Q: What does vdW-DF-C09 give for Al3ZnRu2 in Cmmm, #65?
A: The ΔE_f is -0.5 eV per atom.

Task: estimate the LDA result for AlIrPt2Co2 in P4mm, #99 (remark: doubtful: it includes the strain energy of another functional's geometry).
Answer: ΔE_f -0.2 eV per atom

Task: estimate the PBEsol result for MgCaTe2 in P4/mmm.
Answer: ΔE_f -1.2 eV per atom

Q: What does PBEsol+D3(BJ) give for Ga2AgLiSe4 in I-4, #82 (remark: doubtful: it includes the strain energy of another functional's geometry)?
A: The ΔE_f is -0.6 eV per atom.

Task: estimate the SCAN+rVV10 result for ZnSiSe3 in R-3, #148.
Answer: ΔE_f -0.4 eV per atom

Task: estimate the rVV10 result for AgTa2Cl12 in P-1, #2.
Answer: ΔE_f -1.3 eV per atom

Task: estimate the SOGGA result for ZrSc7Sn4 in I-42m.
Answer: ΔE_f -0.6 eV per atom

Q: What does PBEsol give for SnCuLa in F-43m, #216?
A: The ΔE_f is -0.6 eV per atom.

Task: estimate the r2SCAN result for Ga2Al5P4Sb3 in R3m.
Answer: ΔE_f -0.4 eV per atom

Task: estimate the r2SCAN result for La2EuO4I in P4/mmm, #123.
Answer: ΔE_f -3.3 eV per atom

Q: What does r²SCAN+SOC give for Nb2TiSi2C5 in P3m1, #156?
A: The ΔE_f is -0.2 eV per atom.

Q: What does SevenNet-0 (machine-learned potential) give for Y5Ga in P4/mmm?
A: The ΔE_f is -0.2 eV per atom.